- alpha-quartz silica, complex formed by a C substitutional on Si and a F substitutional on O, energetically preferred configuration in each charge state: DD-r2SCAN (remark: not checked against measurements) relaxation volume ΔV_rel of the +1 charge state, Fermi energy at the valence band edge -19.0 Å3, Ω_rel for q = +1 with EF at the conduction-band minimum 1.6 Å3, dΔE_f/dε for (001) in-plane biaxial strain (positive in tension), q = +1, εF = 0 at the VBM 91 meV/%, lowest slope of formation energy vs. tensile strain among defect orientations, uniaxial stress along [100], charge +1, Fermi level at the valence band maximum 16 meV/%, max ∂E_form/∂ε for [100] uniaxial stress, tension positive, maximum taken over orientations, charge state q = +1, εF = VBM 83 meV/%
- β-Si3N4(0001) with 6.0 OH and 6.0 NH per nm², etch step (*N)2(*NH)Si(OH) + HF(g) + HF(g) → (*N)2SiF(OH)···*NH2 + HF(g) (HF adding across the Si-N back bond (to *NH), with a second HF as the proton's relay), 1.50 nm² cell: transition-state theory on r2SCAN+rVV10 (remark: this method missed its lab check on barriers; a higher saddle may lie on the way; the products lie above the transition state; the surface is metastable, as it has a lower form) decadic logarithm of the barrier-crossing rate constant in s⁻¹ from the adsorbed state at 25 °C -4.3, decadic logarithm of the barrier-crossing rate constant in s⁻¹ from the adsorbed state at 250 °C 2.7, decadic logarithm of the barrier-crossing rate constant in s⁻¹ from the adsorbed state at 600 °C 6.3
- amorphous InGaO_x (In/Ga = 1/1), Ga atom (bonded to 5 O; to 6 O without the defect; 2.19 Å from the defect) at an O vacancy (charge +2; the missing O was bonded to 1 In and 2 Ga; nearest metals In at 2.1 Å, Ga at 2.2 Å, Ga at 2.3 Å, Ga at 2.7 Å and Ga at 3.2 Å): r2SCAN (remark: not checked against measurements; a learned potential made the glass; includes a lasting rearrangement of the glass; without the cell's charged background, about 0.2 eV higher per unit of positive charge; with the core hole its sign may differ) Ga 1s binding energy shift in the initial-state approximation, relative to the Ga mean in the pristine film -0.27 eV, defect-induced initial-state shift in the Ga 1s binding energy of the same atom 0.01 eV
- Ge–Ge bond scission in Ge(SiH₃)₂(OH)-GeH₃ (SiGe cluster model) by aqueous F⁻, 1 M etchant, +3 explicit H2O, direct reaction, no adduct formed: B3LYP-D4/C-PCM (remark: this method missed its lab check; ωB97M-V's barriers for Ge and SiGe are far above those from measured etch rates) free energy rise between the two structures that determine the ωB97M-V barrier (25 °C) 133.9 kJ/mol
- Ti₃Rh₅ intermetallic (space group Pbam, no. 55), r2SCAN-relaxed structure, c < a < b: LAK ballistic-limit conductance per cross-sectional area, current crossing the (001) plane 0.411 ×10¹⁵ S/m², ballistic-limit conductance per cross-sectional area, current crossing the (100) plane 0.354 ×10¹⁵ S/m², ballistic-limit conductance per cross-sectional area, current crossing the (010) plane 0.442 ×10¹⁵ S/m², ballistic-limit conductance per cross-sectional area, current crossing the (110) plane 0.372 ×10¹⁵ S/m², ballistic-limit conductance per cross-sectional area, current crossing the (101) plane 0.379 ×10¹⁵ S/m², ballistic-limit conductance per cross-sectional area, current crossing the (011) plane 0.412 ×10¹⁵ S/m²
- splitting of surface-bound SiH₃N(C(CH₃)(NCH₃))(CH₃) into surface-bound SiH₂N(C(CH₃)(NCH₃))(CH₃) and one hydrogen adatom on the CoSi(100) face terminated by both cobalt and silicon: rev-vdW-DF2 (remark: not checked against measurements) reaction energy for separately adsorbed reactants and products -0.17 eV
- aluminum- and titanium-doped Pca2_1 HfO₂ with the two dopants on 12.5% and 6.25% of the cation sites respectively and 3.12% of the O sites vacant for charge compensation, zero external stress, single Hf₂₆Al₄Ti₂O₆₂ SQS cell, concerted ferroelectric switching by O migration across the cation layers via Pbcm: LDA (remark: not checked against measurements; the polar phase is strongly distorted) polarization reversal barrier 156.4 meV per formula unit, energy of the polarization-reversed state with respect to the starting state, for a fixed dopant arrangement 38.1 meV per formula unit, half of the polarisation reversal 2P_s along the c-axis 81.3 μC cm⁻²
- near-interface N dangling bond with mixed back bonds (two Ga, one Al) for Si₃N₄ on polar-oriented Al₀.₂₅Ga₀.₇₅N, 1.0 Å into the Al0.25Ga0.75N from interface 2, the N face, (000-1), of Al0.25Ga0.75N against Si3N4, total charge 0, reaction: N-H + H′2 → N-H′ + HH′: HISS + transition-state theory with a kT/h prefactor (remark: one path at one site in one model; an end point may not be fully relaxed; more than one step, with one saddle converged; not checked against measurements) log₁₀ of the forward reaction rate (s⁻¹) including zero-point energy at 125 °C -8.2, log₁₀ of the forward reaction rate (s⁻¹) including zero-point energy at 400 °C 0.6
- diamond cubic Si (space group Fd-3m), B on Si's site next to Ga on Si's site, charge -1, spin 1/2, about C3v symmetry, nucleus: Si with 4 Si at 2.36 to 2.37 Å, 5.77 Å from the atom with the most spin, mean of 3 alike: r2SCAN on HSE06 geometries (remark: probably depends on the cell's size) Voronoi atomic spin population ρ 0.009 electrons
- fluorine interstitial (F_i) in amorphous Ga-Zn oxide with Ga:Zn = 1:1, site occupied as fluoride at defect charge -1, F bound 1.87 Å from Ga and 2.15 Å from Zn, electron chemical potential at the CBM, ½F₂ reference state: DD-PBE0 (remark: a learned potential made the glass; not checked against measurements; one site in one model) E_f (q = -1) -4.64 eV
- Zn/Si co-substituted wurtzite GaN with cation-site fractions of 16.7% Zn and 16.7% Si, (0001) film, εxx = εyy = +2%, single SQS cell (Ga₃₂Zn₈Si₈N₄₈), single ferroelectric domain: LDA (remark: not checked against measurements) stiffness tensor element c11 322 GPa, stiffness tensor element c12 107 GPa, stiffness tensor element c13 96 GPa, stiffness tensor element c33 360 GPa, stiffness tensor element c44 96 GPa
- the reaction CoCp(CO)2* → Co(cyclo[CCHCHCHCH])(CO)2* + H* on Co(0001): optB88-vdW//rev-vdW-DF2 (remark: the same calculation in rev-vdW-DF2 missed its lab check; a lower path, on which other bonds change too, may exist) Ea from the adsorbed reactant 0.95 eV, saddle-point energy with respect to the gaseous reactant -1.51 eV
- clean Cu(111) surface, methoxo(methyl)bis(methylcyclopentadienyl)hafnium adsorbed, surface cell area 1.48 nm²: rev-vdW-DF2//r2SCAN+rVV10 (remark: this method missed its lab check on desorption) molecular E_ads, negative for exothermic adsorption -0.87 eV
- water attack on a Si(CH₂SiH₃)(OH)₂-CH₂SiH₃ cluster representing SiC or SiCO with Si–C bond rupture in aqueous medium, direct reaction in pure water with 3 more waters included explicitly, no intermediate adduct: ωB97M-V/C-PCM//B3LYP-D4 (remark: this method missed its lab check) free energy of the pre-reaction complex with respect to the isolated reactants at 25 °C 7.8 kJ/mol, Gibbs energy of the transition state relative to the separated reactants (Si-O forms, Si-C breaks and 4 H transfers, 25 °C) 193.8 kJ/mol, Gibbs free energy of the product complex relative to the separated reactants at 25 °C -72.1 kJ/mol
- gas-phase reaction SbH2(NMe2) → SbH + HNMe2: PBE0-D3(BJ) (remark: not checked against measurements; the products need a change of spin) single-step enthalpy barrier at 298 K 156.3 kJ/mol, Δ‡S (one step, 298 K, 1 bar) -4 J/(mol K)
- H₃O⁺-mediated Si–C bond hydrolysis in SiF₃–CH₃ (low-k SiCOH cluster model) in aqueous solution, 3 additional explicit water molecules, 1 M etchant, associative mechanism: ωB97M-V/SMD//B3LYP-D4 (remark: this method missed its lab check; the change with temperature is unreliable; probably too high, as the hydronium must stay beside the bond) ΔG‡(80 °C, largest rise from reactants or any earlier minimum) 196.9 kJ/mol, log10 of the Eyring rate constant per bond (s⁻¹) at 80 °C and 1 M etchant -16.3, ΔG‡(160 °C, largest rise from reactants or any earlier minimum) 213.9 kJ/mol, log10 of the Eyring rate constant per bond (s⁻¹) at 160 °C and 1 M etchant -12.8
- hafnon (hafnium silicate), complex formed by an O-site vacancy and an O-site vacancy, charge +1, spin 1/2, about C2v symmetry, nucleus: Si with 2 O at 1.66 Å, with the most spin: DD-PBE0 on HSE06 geometries Voronoi atomic spin population ρ 0.408 electrons
- the gas-phase dissociative ionization e⁻ + V(OiPr) → V + OiPr⁺ (rearranged) + 2 e⁻: ωB97M-V//ωB97X-D3(BJ) (remark: not checked against measurements; a ground state's spin is unsure) thermodynamic threshold energy at 0 K 9.34 eV
- m-hafnium oxide, complex formed by a C substitutional on O and an O-site vacancy, charge -2, on the O site with 4 Hf at 2.14 to 2.25 Å, atom: O with 3 Hf at 1.99 to 2.16 Å, 2.6 Å from the defect: r2SCAN ΔSCF (remark: such values missed their lab check) O 1s XPS chemical shift vs. the equivalent site in the defect-free crystal -0.81 eV, ΔEB(O 1s) relative to the perfect-crystal O site average -1.05 eV, initial-state term of ΔEB(O 1s) (defective minus perfect crystal, same site) -0.70 eV, final-state contribution to the O 1s core-level shift relative to the same site in the perfect crystal -0.11 eV
- a-InGaZnO₄ (cooling rate 3 K/ps), mean spectrum of 8 random O atoms, pristine structure from quench run 4, 1 eV line broadening, absolute energy scale set by the measured peak of ZnO: r2SCAN with half a core hole (remark: such values missed their lab check; a learned potential made the glass) leading-edge position of the O K-edge XAS at σ_abs = 0.25 Mb 532.13 eV, O K-edge absorption centroid position in the 528–548 eV window 538.88 eV, O K-edge NEXAFS peak energy (sole peak) 536.7 eV
- amorphous InZnO_x (In/Zn = 1/3), O atom (bonded to 1 In and 3 Zn; 3.44 Å from the defect) at an O vacancy holding two H (charge 0; as two H on metals; the missing O was bonded to 1 In and 3 Zn; nearest metals Zn at 2.1 Å, Zn at 2.1 Å, Zn at 2.3 Å, In at 2.3 Å and Zn at 3.2 Å): r2SCAN (remark: not checked against measurements; a learned potential made the glass; with the core hole its sign may differ) O 1s binding energy shift in the initial-state approximation, relative to the O mean in the pristine film 0.30 eV, defect-induced initial-state shift in the O 1s binding energy of the same atom 0.13 eV
- Cu-decorated Σ9 [1-10] (221) symmetrical tilt GB in CsCl-type RuAl (Cu on Ru sites), solute coverage of 1.25 nm⁻²: r2SCAN shortest Cu-Al contact 2.63 Å, shortest Cu-Ru contact 2.75 Å, Bader-analysis charge state of the copper solute (negative = electrons gained) -0.48 e, extra boundary-normal displacement of the grains compared with the clean boundary (positive = expansion) 0.02 Å
- the gas-phase ion-pair formation e⁻ + GeMeCl → GeCl⁺ + CH3⁻ + e⁻: r2SCAN-D4//ωB97X-D3(BJ) (remark: not checked against measurements) thermodynamic threshold energy at 0 K 10.13 eV
- the asymmetric 24.7° tilt grain boundary about [110], (-6 6 5)/(-7 7 1) in bcc Mo: r2SCAN interfacial excess volume per unit area 0.25 Å, closest Mo-Mo approach 2.39 Å
- the gas-phase reaction [LaBr3]2 → 2 LaBr3: a collision-limit estimate on CCSD(T)//PBE0-D3(BJ) (remark: not checked against measurements) log₁₀ of the upper-bound high-pressure-limit rate coefficient in s⁻¹ at 200 °C -4.2, log₁₀ of the upper-bound high-pressure-limit rate coefficient in s⁻¹ at 300 °C -0.2, log₁₀ of the upper-bound high-pressure-limit rate coefficient in s⁻¹ at 400 °C 2.7
- bixbyite In2O3 (space group Ia-3), interstitial N, charge +1, spin 1, about C1 symmetry, nucleus: In with 6 O at 2.07 to 2.25 Å, 2.94 Å from the atom with the most spin: PBEsol on HSE06 geometries (remark: the isotropic part lacks core polarization) isotropic hyperfine coupling constant a_iso for ¹¹⁵In 42.2 MHz, anisotropic ¹¹⁵In hyperfine interaction constant b (A∥ = a + 2b) 6.31 MHz
- silyl-transfer reaction TiBr₄ + SiHCl₃ → Ti(SiCl₃)Br₃ + HBr in the gas phase: r2SCAN-D4//ωB97X-D3(BJ) (remark: not checked against measurements) ΔH‡(298 K) relative to separated reactants on the singlet surface 199.1 kJ/mol
- [CeO(H₂O)₆]2+ = [Ce(OH)₃(H₂O)₄]+ + H+ (aqueous): ωB97M-V/SMD//B3LYP-D4 with no outer waters and a literature proton hydration energy (remark: this method missed its lab check; the method's mean absolute error on like measurements is 4.1 log units) −log Ka at 25 °C 5.8, standard Gibbs energy of reaction (ΔrG°) at 25 °C 33.2 kJ/mol
- zirconium disilicide (space group Cmcm, no. 63), off-center F on the Si site, Si 4c site with nearest-neighbor Si at 2.39 Å: r2SCAN (remark: not checked against measurements) ΔEf relative to the most stable F site (Zr-rich limit set by E_f = 0 for a native defect) 0.00 eV, ΔEf relative to the most stable F site (Si-rich limit set by E_f = 0 for a native defect) 1.00 eV, defect formation energy relative to the lowest-energy F site, with chemical potentials halfway between their extremes 0.00 eV
- Mg at the Mo(110)/α-quartz SiO₂(0001) coincidence interface with O-terminated SiO₂, 1.19 nm² of interface per solute atom, surface cell ratio 17:6, relative rotation 4.7°, residual SiO₂ strain -0.9% / -4.3%: RPBE (remark: the same calculation in r2SCAN missed its lab check; an idealized interface, with no sites tried inside the SiO2; the partner has distorted; the conductor would break within itself first; the fracture surfaces are metastable; the bare oxygen-rich face may have a lower form) Rice-Wang change in work of separation per solute atom, solute on the Mo fracture surface (negative if embrittling) -0.94 eV
- dissociation of gaseous SBr into S and Br atoms: PBE0-D3(BJ)//ωB97X-D3(BJ) (remark: not checked against measurements) bond dissociation energy at 0 K 2.64 eV
- tetragonal (P42/nmc) Hf0.5Zr0.5O2 with Ca on 6.25% of the cation sites and compensating vacancies on 3.12% of the O sites, clamped to the polar phase's (111) plane at -2% biaxial strain, in its own lowest orientation, one quasi-random Hf15Zr15Ca2O62 cell: LDA (remark: not checked against measurements; the tetragonal cell is distorted, and is tetragonal only on average) mean optical dielectric constant 5.19